Simulation summary

Within HSE06 hybrid DFT, Ga$_{\mathrm{Pb}}$ in Pb$_{2}$Ti$_{3}$O$_{8}$ (space group P-1) (site fraction 1/4) is found to have a lattice constant a of 5.164 Å, a lattice parameter b of 5.937 Å, a lattice parameter c of 6.874 Å, a mean dopant-site bond length (CN = 3) of 1.843 Å and a per-atom volume change ΔV/V$_{0}$ of -1.657 %.

ordered Sr$_{0.5}$Ca$_{0.5}$Pd$_{2}$Sn (space group P-6m2) was studied in r2SCAN meta-GGA, where its lattice constant a equals 4.593 Å and its lattice parameter c equals 9.792 Å.